Calculated properties

Q: What does r²SCAN+U give for monoclinic PbV₆O₁₁ (C2/m)?
A: The minimum vanadium–oxygen bond distance d_min is 1.85 Å and the minimum lead–oxygen bond distance d_min is 2.66 Å.

Q: What does r2SCAN meta-GGA give for BaMg6Ga2 (P4/mmm)?
A: The nearest-neighbour spacing d(Ga–Ga) is 2.64 Å, the minimum magnesium–gallium bond distance d_min is 2.81 Å, the nearest-neighbour spacing d(Mg–Mg) is 3.15 Å and the minimum barium–gallium bond distance d_min is 3.59 Å.

Q: What does r2SCAN meta-GGA give for Cr3PdP4 (Pm)?
A: The minimum chromium–phosphorus bond distance d_min is 2.32 Å and the minimum palladium–phosphorus bond distance d_min is 2.42 Å.

Task: estimate the r2SCAN meta-GGA result for monoclinic rubidium pentahydrogen diphosphate (RbH₅P₂O₈) (C2/c).
Answer: minimum hydrogen–oxygen bond distance d_min 1.00 Å, minimum phosphorus–oxygen bond distance d_min 1.51 Å and minimum rubidium–oxygen bond distance d_min 2.90 Å

Q: What does r2SCAN meta-GGA give for tetragonal BaCu₂Si₂ (I4/mmm)?
A: The minimum copper–silicon bond distance d_min is 2.49 Å and the minimum barium–copper bond distance d_min is 3.31 Å.

Task: estimate the r²SCAN+U result for monoclinic Cu₂Mn₂O₇ (C2/c).
Answer: minimum manganese–oxygen bond distance d_min 1.63 Å and minimum copper–oxygen bond distance d_min 1.92 Å

Task: estimate the r²SCAN+rVV10 result for triclinic C₃₀H₂₄N₄ (P1̄).
Answer: minimum hydrogen–nitrogen bond distance d_min 1.02 Å, minimum carbon–hydrogen bond distance d_min 1.08 Å and minimum carbon–nitrogen bond distance d_min 1.34 Å

Q: What does r2SCAN meta-GGA give for MnNi12Ga3 (P4/mmm)?
A: The minimum nickel–gallium bond distance d_min is 2.50 Å, the nearest-neighbour spacing d(Ni–Ni) is 2.50 Å and the minimum manganese–nickel bond distance d_min is 2.51 Å.

Q: What does r2SCAN meta-GGA give for V4GaGeN2 (P-6m2)?
A: The minimum vanadium–nitrogen bond distance d_min is 2.01 Å, the minimum vanadium–germanium bond distance d_min is 2.65 Å and the minimum vanadium–gallium bond distance d_min is 2.70 Å.

Q: What does r2SCAN meta-GGA give for orthorhombic Sc₄Hf (Cmmm)?
A: The nearest-neighbour spacing d(Sc–Sc) is 2.93 Å and the minimum scandium–hafnium bond distance d_min is 3.03 Å.

Q: What does r2SCAN meta-GGA give for tetragonal Y₂MgSn (P4/mmm)?
A: The minimum yttrium–magnesium bond distance d_min is 3.30 Å and the minimum yttrium–tin bond distance d_min is 3.30 Å.

Task: estimate the r²SCAN+rVV10 result for K3ErBi2Te6 (C2/m).
Answer: minimum erbium–tellurium bond distance d_min 3.08 Å, minimum bismuth–tellurium bond distance d_min 3.14 Å and minimum potassium–tellurium bond distance d_min 3.48 Å

Task: estimate the r²SCAN+rVV10 result for monoclinic silicon disulfide (SiS₂) (C2).
Answer: minimum silicon–sulfur bond distance d_min 2.12 Å

Q: What does r2SCAN meta-GGA give for tetragonal Ca₅Si₃ (I4/mcm)?
A: The nearest-neighbour spacing d(Si–Si) is 2.42 Å and the minimum calcium–silicon bond distance d_min is 3.04 Å.

Task: estimate the r²SCAN+rVV10 result for C4H10N2O10Zn (C2/c).
Answer: minimum hydrogen–oxygen bond distance d_min 0.98 Å, minimum hydrogen–carbon bond distance d_min 1.09 Å, minimum nitrogen–oxygen bond distance d_min 1.23 Å and minimum zinc–oxygen bond distance d_min 2.10 Å

Task: estimate the r²SCAN+rVV10 result for Tl2PuSbSe4 (P2/m).
Answer: minimum antimony–selenium bond distance d_min 2.89 Å, minimum plutonium–selenium bond distance d_min 2.91 Å and minimum thallium–selenium bond distance d_min 3.26 Å

Q: What does r2SCAN meta-GGA give for TaPtSi (P-62m)?
A: The minimum platinum–silicon bond distance d_min is 2.38 Å and the minimum tantalum–silicon bond distance d_min is 2.60 Å.

Task: estimate the r2SCAN meta-GGA result for monoclinic La₆Pt₂In (C2/m).
Answer: minimum lanthanum–platinum bond distance d_min 2.74 Å and minimum lanthanum–indium bond distance d_min 3.40 Å

Task: estimate the r²SCAN+rVV10 result for triclinic C₂H₁₀N₂Nd₂O₁₆S₄ (P1̄).
Answer: minimum nitrogen–hydrogen bond distance d_min 1.03 Å, minimum hydrogen–carbon bond distance d_min 1.09 Å, minimum sulfur–oxygen bond distance d_min 1.45 Å and minimum neodymium–oxygen bond distance d_min 2.39 Å

Task: estimate the r²SCAN+rVV10 result for triclinic C₁₃H₁₁NO₃S (P1̄).
Answer: minimum carbon–hydrogen bond distance d_min 1.08 Å, minimum oxygen–nitrogen bond distance d_min 1.23 Å, minimum carbon–oxygen bond distance d_min 1.35 Å, nearest-neighbour spacing d(C–C) 1.38 Å and minimum carbon–sulfur bond distance d_min 1.76 Å

Q: What does r²SCAN+U give for Li2VO2F (C2/m)?
A: The minimum vanadium–oxygen bond distance d_min is 2.00 Å and the minimum lithium–fluorine bond distance d_min is 2.02 Å.

Task: estimate the r²SCAN+U result for monoclinic NaCeSn₂Br₈ (P2/m).
Answer: minimum tin–bromine bond distance d_min 2.87 Å, minimum cerium–bromine bond distance d_min 2.92 Å and minimum sodium–bromine bond distance d_min 2.95 Å

Task: estimate the r2SCAN meta-GGA result for Ti2V2Ru (I4/mmm).
Answer: nearest-neighbour spacing d(V–V) 2.63 Å and minimum titanium–ruthenium bond distance d_min 2.66 Å

Q: What does r²SCAN+U give for triclinic Li₃V₂O₂(PO₄)₂ (P1̄)?
A: The minimum phosphorus–oxygen bond distance d_min is 1.53 Å, the minimum vanadium–oxygen bond distance d_min is 1.80 Å and the minimum lithium–oxygen bond distance d_min is 1.97 Å.